First-principles data

| Formula | Space group | Case | Method | Computed energy band gap [eV] |
|---|---|---|---|---|
| KNbO3 | P4mm | - | HSE06 | 2.96 |
| Sc3 Sn1 | P6_3/mmc | constrained to the Ti3Sn lattice | HSE06 | 0.00 |
| Cu1 In1 Mn2 S4 | I-42m | constrained to the CuMn2InSe4 lattice | B3LYP | 2.21 |
| B2 Ir2 La1 N1 | Fmmm | - | HSE06 | 0.00 |